Calculated properties

* RbCeGa₈ in Cmmm: the free ion's multiplets effective magnetic moment of the free f ion at 300 K 2.6 Bohr magnetons
* U₇As₂N₁₀ in P3̄m1: the free ion's multiplets effective magnetic moment of the free f ion at 300 K 3.7 Bohr magnetons